Simulation summary

At the rev-vdW-DF2 level, the cyclic fragment cyclo[C(CH<sub>2</sub>)CHCHCHCH] on the Si-terminated PtSi(011) slab (cell axes b < a < c) (remark: this method missed its lab check) shows an energy of adsorption (negative = exothermic) of -2.81 eV and a formation energy with CH<sub>4</sub>(g) and H<sub>2</sub>(g) as reference states of 5.03 eV.
According to ωB97M-V//r2SCAN+rVV10, BiPh3 adsorbed on hydroxylated α-Al2O3(0001), with 15.3 bridging OH per nm² (molecular adsorption, coverage 0.73 nm⁻²) (remark: not checked against measurements) has an adsorption energy, defined as E(adsorbate/surface) − E(surface) − E(free adsorbate) of -1.25 eV.
At the rev-vdW-DF2 level, Si3H8 adsorbed on Ni/Si-terminated NiSi(111) precovered with 2.6 Si per nm² (1.16 nm² cell) (remark: this method missed its lab check on clean surfaces) shows an energy of adsorption (negative = exothermic) of -0.52 eV.
At the RPBE//rev-vdW-DF2 level, Cl-precovered Rh(111) (7.0 Cl per nm²) with adsorbed SiH<sub>4</sub> (slab area 1.01 × 10⁻¹⁴ cm² per cell) (remark: the same calculation in rev-vdW-DF2 missed its lab check on clean surfaces; an adsorbed state may be short-lived; it may split as it lands) shows an energy of adsorption (negative = exothermic) of -0.20 eV.